Task: estimate the PBE result for Ba3WS6 (Fm-3m) (at 1.5 GPa).
Answer: cell volume per atom 28.5 Å^3/atom

Task: estimate the PBEsol result for Fe₂CoPtNi₈ (Amm2).
Answer: cell volume per atom 11.0 Å^3/atom

Q: What does r2SCAN give for Sn₄ZnTe₅ (I4/mmm)?
A: The cell volume per atom is 30.8 Å^3/atom.

Q: What does r2SCAN give for ordered Ge₀.₇₅Si₀.₂₅O₂ (Pmm2)?
A: The cell volume per atom is 9.0 Å^3/atom.